At the transition-state theory on r2SCAN+rVV10 level, bis(2,4-dimethylpentadienyl)ruthenium adsorbed on a full inhibitor layer of acetic acid (bound by AcOH + OH* → C2H3O2* + H2O; 0.7 per nm²) on methylated amorphous SiO$_{2}$ with 2.8 Si-CH$_{3}$/nm² and 1.4 OH/nm² (model of SiOCH) (supercell area of 1.45 nm²) (remark: not checked against measurements; one patch of a glass that a learned potential made; the slab may have a lower form; with estimated vibrations) shows a log10 k$_{des}$ (k$_{des}$ in s⁻¹) for desorption of the intact molecule at 150 °C of 12.9.